MACE-MPA-0 (machine-learned potential) predicts that Ag₃InAl₂Se₆ in I2₁2₁2₁, No. 24 has a shear modulus (Hill average) of 14.45 GPa, a Young's modulus (Hill average) of 39.31 GPa, an energy relative to the I-4 order of 1.859 meV/atom, a Poisson's ratio (Hill average) of 0.361, a longitudinal speed of sound in a polycrystal of 3.631 km/s and a transverse speed of sound in a polycrystal of 1.696 km/s.
HSE gives Pd₂InPb₃ in Fmm2, No. 42 an energy of formation of -0.36 eV per atom.